compound  space group  case  functional  V/N [Å³ per atom]
NbSi2O6  P-31m  -0.75% uniaxial strain along [0001]  DFT-PBEsol  9.1